Calculated properties

[optB88-vdW//rev-vdW-DF2] AlH(N(CH₃)₂)2 on Al-terminated Ni₂Al₃(101̄1) (remark: the same calculation in rev-vdW-DF2 missed its lab check): adsorption energy E_ads (negative = bound) = -3.31 eV, formation energy relative to Al(s), CH₄(g), NH₃(g) and H₂(g) = 0.07 eV
[PBEsol at r2SCAN's lattice] zincite (ZnO), N_O–Ag_Zn pair, charge +2, C1 but nearly Cs symmetry: N–O bond length at the defect = 1.265 Å
[ωB97M-V/SMD//B3LYP-D4] third transition state for Si–N bond cleavage by aqueous H₂F₃⁻ in the silicon nitride cluster model Si(NHSiH₃)F₂-NHSiH₃, 3 further explicit waters, etchant at 1 mol/L, associative path; at this point: Si-F forms and H transfer: Si–N(leaving group) Wiberg bond index = 0.71, central Si atomic charge (IAO) = 1.93 e, IAO atomic charge on the departing N atom = -1.20 e, bond order (Wiberg) of the nascent Si–F bond = 0.12
[DFT-r2SCAN] LiF (Fm-3m), in shear on (110) along [1-10], other stresses relaxed (remark: not checked against measurements; approximate; only a few wavevectors were tested): Cauchy stress at the first lattice instability (soft-phonon type) = 4.97 GPa, engineering shear strain γ at first instability = 11.7 %
[DFT-r2SCAN] cubic Sc2O3 (Ia-3), interstitial H, net spin 0 μB at charge +1 and 1 μB at charge 0 (remark: one charge is never the lowest (negative U); this method missed its lab check): (+/0) thermodynamic transition level above the valence band edge = 4.40 eV, (+/0) thermodynamic transition level below the conduction band edge = 0.03 eV
[HSE06 on r2SCAN+rVV10 geometries] zinc-blende-type GaN alloyed with Ca and Ge at cation fractions of 12.5% and 12.5%, respectively, stress-free, one quasi-random Ga36Ca6Ge6N48 cell (remark: this method missed its lab check): calculated E_g (counting any defect levels) = 2.4 eV
[DD-r2SCAN] C (Fd3̄m, No. 227), W_C center, net spin 0 μB at charge -2 and 1 μB at charge -3 (remark: an unsure charge correction; such values missed their lab check): reorganisation energy λ for q = -2, starting at the q = -3 equilibrium geometry = 0.35 eV, S (q = -2, from the q = -3 geometry) = 10, ħΩ (charge -2, -2/-3 configuration coordinate) = 35 meV, reorganisation energy λ for q = -3, starting at the q = -2 equilibrium geometry = 0.52 eV, S (q = -3, from the q = -2 geometry) = 16, ħΩ (charge -3, -2/-3 configuration coordinate) = 32 meV
[ωB97M-V//r2SCAN+rVV10] GaF₃(011̄2), fivefold site, reaction Ga* + 3 F* + iPrOH(g) → Ga vacancy + GaF2(OiPr)(g) + HF(g) at a top Ga atom (originally bonded to 5 F), 2.01 nm² cell (remark: r2SCAN+rVV10 missed its lab check on which materials etch): overall ΔE per removed atom = 4.68 eV
[HSE06-D3(BJ)//r2SCAN+rVV10] (0001)-oriented α-quartz (SiO₂) with 9.7 × 10¹⁴ geminal surface hydroxyls per cm², etch step (*O)SiCl3 + HCl(g) + H2O(g) → *OH + H2O(g) + SiCl4(g) (HCl breaking the last Si-O back bond, with H2O as the proton's relay; once the site has reacted with 1 HCl), 1.44 nm² cell (remark: r2SCAN+rVV10 missed its lab check on barriers; a higher saddle may lie on the way; a proton is already shared or passed in the adsorbed state): forward barrier from the adsorbed state = 1.49 eV
[ωB97M-V/C-PCM//B3LYP-D4 with no outer waters] the aqueous equilibrium [Sb(OH)6]⁻ + H4SiO4 ⇌ [Sb(H3SiO4)(OH)5]⁻ + H2O, ligand, in any protonation state: silicate (remark: not checked against measurements, and ωB97M-V/SMD's mean absolute error on binding constants is 9.3 log units): common logarithm of the reaction equilibrium constant at 25 °C = 3.8
[HSE06-D3//r2SCAN+rVV10] iPrOH adsorbed on chlorinated rutile TiO2(110), with 2.6 terminal Cl and 2.6 bridging Cl per nm², coverage 0.87 per nm², intact (remark: not checked against measurements; depends on the slab's thickness): adsorption energy (negative if bound) = -1.66 eV
[PBE0-D3(BJ)/SMD//B3LYP-D4] Ge–Ge bond rupture on H₂O attack in aqueous medium (germanium represented by the cluster Ge(GeH₃)(OH)₂–GeH₃), 6 further explicit waters, in pure water, an alternative to the lowest path found, direct path with no adduct (remark: this method missed its lab check; ωB97M-V's barriers for Ge and SiGe are far above those from measured etch rates): Gibbs free energy barrier at 25 °C (largest rise from the reactants or any preceding minimum) = 130.2 kJ/mol
[r2SCAN on HSE06 geometries] rutile GeO₂, N_O–F_O pair, charge +1, spin 1/2, about C2v symmetry, nucleus: O with 3 Ge at 1.81 to 1.91 Å, 2.94 Å from the atom with the most spin, mean of 2 alike (remark: in a test radical the isotropic part was over 25% off the all-electron value): ¹⁷O hyperfine coupling (A_xx + A_yy + A_zz)/3 = 1.79 MHz, anisotropic ¹⁷O hyperfine coupling constant b (A∥ = a + 2b) = -0.18 MHz
[harmonic transition-state theory on rev-vdW-DF2] reaction Ir(MeCp)(chd)* → Ir(cyclo[C(CH2)CHCHCHCH])(chd)* + H* on Ir(100), chd: 1,3-cyclohexadiene (remark: this method missed its lab check on barriers): log₁₀ of the surface reaction probability per collision from the gas phase at 300 °C = 0.0
[optB88-vdW//rev-vdW-DF2] the reaction Ni(iPr-dad)2(g) + 15/2 AlI3(g) → NiAl(s) + 13/2 AlI(g) + 6 C2H2(g) + 4 HCN(g) + 16 HI(g), iPr-dad: 1,4-diisopropyl-1,4-diazabutadiene (remark: this method missed its lab check, putting depositions too far uphill): ΔE_rxn (electronic) = 46.47 eV, thermodynamic driving force as ΔG of reaction at 200 °C, each gas at 1 bar = 25.99 eV, thermodynamic driving force as ΔG of reaction at 300 °C, each gas at 1 bar = 22.39 eV, thermodynamic driving force as ΔG of reaction at 400 °C, each gas at 1 bar = 18.78 eV
[HSE06 on r2SCAN geometries] In-Ga-O in the amorphous phase (In:Ga at. ratio 3:1), Ga atom (bonded to 5 O; 2.67 Å from the defect) at interstitial H (charge -1; as a hydroxyl; nearest metals In at 2.5 Å, Ga at 2.7 Å, In at 2.8 Å, In at 2.8 Å and In at 3.1 Å) (remark: such values missed their lab check; a learned potential made the glass; metals trap two of the electrons, and in HSE06 such forms are almost never as stable as charge +1): gallium-71 quadrupolar coupling C_Q = 23.2 MHz